Simulation summary

r²SCAN run on hexagonal YGaO3 [P63cm] finished: electronic permittivity by r2SCAN = 3.90
r²SCAN run on Ge3F8 [C2/m] finished: electronic permittivity by r2SCAN = 2.55
r²SCAN run on NaInAl2Te4 [I422] finished: electronic permittivity by r2SCAN = 9.27
r²SCAN run on RbMo2SbO8 [P2/c] finished: electronic permittivity by r2SCAN = 3.74
r²SCAN run on ordered NaBr0.5Cl2.5 [C2/m] finished: electronic permittivity by r2SCAN = 3.32
r²SCAN run on Li4CuSbO5 [C2/m] finished: electronic permittivity by r2SCAN = 3.65
r²SCAN run on caesium tin bromide (CsSnBr3) [R-3c] finished: electronic permittivity by r2SCAN = 6.04
r²SCAN run on VO2F·H2O [Cm] finished: electronic permittivity by r2SCAN = 3.27
r²SCAN run on beta-sodium aluminum dioxide finished: electronic permittivity by r2SCAN = 2.49
r²SCAN run on HgAs2O6 [P-31m] finished: electronic permittivity by r2SCAN = 4.35
r²SCAN run on RbBiS2 [C2/c] finished: electronic permittivity by r2SCAN = 5.10
r²SCAN run on Rb2CaBiI [P4/nmm] finished: electronic permittivity by r2SCAN = 4.28
r²SCAN run on BaBiO2Cl [Cmcm] finished: electronic permittivity by r2SCAN = 3.94
r²SCAN run on Sr2ZnP2 [Pmmn] finished: electronic permittivity by r2SCAN = 8.23
r²SCAN run on Li4CuCl5 [Cmmm] finished: electronic permittivity by r2SCAN = 3.40
r²SCAN run on cadmium zinc thiocyanate (CdZn(SCN)4) [P-1] finished: electronic permittivity by r2SCAN = 3.46